N vacancy near the interface of SiO2 on Si3N4 (model 2), layer: amorphous Si3N4, distance from interface 2: 4.9 Å, bonded atoms: 3 Si by HISS (remark: one site in one model; a metastable level in HSE06; the carrier is trapped on other atoms nearby; its rebonding leaves an atom further out short of a bond; the same calculation in HSE06 missed its lab check) -> E(+3/+2) − E_V, with E_V of amorphous Si3N4 2.12 eV, E(+2/+1) − E_V, with E_V of amorphous Si3N4 1.32 eV
an N vacancy near the interface of amorphous Al2O3 on amorphous Si3N4, 1.2 Å into the amorphous Si3N4 from interface 2, at a site bonded to 3 Si by TASK (remark: one site in one model; a metastable level in HSE06; the defect moves or rebonds away from this site; the same calculation in HSE06 missed its lab check) -> E(+1/0) − E_V, with E_V of amorphous Si3N4 2.12 eV, E(0/-1) − E_V, with E_V of amorphous Si3N4 1.79 eV